Simulation summary

amorphous SiO2 surface bearing 4.1 OH groups per nm², reaction [C4H9O3P]H* + Hf(NEtMe)4 → [C4H9O3P]Hf(NEtMe)3* + HNEtMe (Hf(NEtMe)4 = tetrakis(ethylmethylamido)hafnium) at a full inhibitor layer of butylphosphonic acid (bound by BuPO3H2 + OH* → PC4H10O3* + H2O; 3.4 per nm²), slab cell with a surface area of 1.45 nm² by ωB97M-V//r2SCAN+rVV10 (remark: not checked against measurements; one patch of a glass that a learned potential made; the slab has a lower form; the top may be a constrained point on the way into the layer) → transition-state energy relative to the separated reactants -0.75 eV
W (110), bare, reaction MoCl5 → MoCl4* + Cl* at a full inhibitor layer of butylamine (bound by BuNH2 → C4H10N* + ½ H2; 6.1 per nm²), less one molecule per cell,, slab cell with a surface area of 1.48 nm² by rev-vdW-DF2//r2SCAN+rVV10 (remark: not checked against measurements; other bonds change too; the inhibitors move aside, over an unknown barrier; the top may be a constrained point on the way into the layer) → transition-state energy relative to the separated reactants -0.32 eV, transition-state destabilization by the inhibitor (positive if raised), inhibited minus uninhibited surface at their respective best sites 5.82 eV
bare Ru(0001), reaction Ru(tmm)(CO)3 → Ru(tmm)(CO)2* + CO* (Ru(tmm)(CO)3 = tricarbonyl(trimethylenemethane)ruthenium) at a full inhibitor layer of 1,2,4-triazole (bound by triazole → C2H3N3*; 3.8 per nm²), 1.57 nm² cell by r2SCAN+rVV10 (remark: not checked against measurements; an unconfirmed saddle; the inhibitors move aside, over an unknown barrier) → transition-state energy relative to the separated reactants 0.07 eV, E_TS − E_IS, with the adsorbed state as initial state (IS) 0.81 eV, transition-state destabilization by the inhibitor (positive if raised), inhibited minus uninhibited surface at their respective best sites 4.01 eV
amorphous Si3N4 film surface with NH2 and NH site densities of 4.3 and 4.3 nm⁻², respectively, reaction [C2H3O2]* + Mo(C6H6)2 → [C2H3O2]Mo(C6H6)* + C6H6 at a full inhibitor layer of acetic acid (bound by AcOH + NH2* → C2H3O2* + NH3; 4.3 per nm²), slab cell with a surface area of 1.16 nm² by r2SCAN+rVV10 (remark: not checked against measurements; a structure isn't fully relaxed; from a constrained structure, not a true saddle; its edge-sharing tetrahedra may be unusually reactive; one patch of a glass that a learned potential made; the slab has a lower form; the true top may be higher) → transition-state energy relative to the separated reactants 0.05 eV